Simulation summary

amorphous SiO2 with 4.1 OH per 100 Å² of surface, reaction O-H* + MoO2Cl2 → O-MoO2Cl* + HCl at a full inhibitor layer of (dimethylamino)dimethyl(octyl)silane (bound by SiMe2(nOct)(NMe2) + H* → SiC10H23* + C2H7N; 2.8 per nm²), 10 Pa gas pressure, 1.45 nm² cell | transition-state theory on ωB97M-V//r²SCAN+rVV10 (remark: not checked against measurements; an unconfirmed saddle; one patch of a glass that a learned potential made; the separated products may be too high; the slab has a lower form; with estimated vibrations) | log10 of the net rate per site in s⁻¹, ignoring competing reactions (250 °C): -14.2 | log10 of the net rate per site in s⁻¹, ignoring competing reactions (400 °C): -11.1 | log10 of the net rate per site in s⁻¹, ignoring competing reactions (550 °C): -9.1
amorphous HfO2 with 6.7 OH per 100 Å² of surface, reaction O-H* + HfCl4 → O-HfCl3* + HCl at a full inhibitor layer of FC6H4NH2 (bound by FC6H4NH2 + OH* → C6H5NF* + H2O; 3.3 per nm²), 10 Pa gas pressure, 1.19 nm² cell | transition-state theory on optB88-vdW//r²SCAN+rVV10 (remark: not checked against measurements; from a constrained structure, not a true saddle; one patch of a glass that a learned potential made; the top may be a constrained point on the way into the layer; with estimated vibrations) | log10 of the net rate per site in s⁻¹, ignoring competing reactions (150 °C): 3.9 | log10 of the net rate per site in s⁻¹, ignoring competing reactions (250 °C): 3.2 | log10 of the net rate per site in s⁻¹, ignoring competing reactions (350 °C): 2.6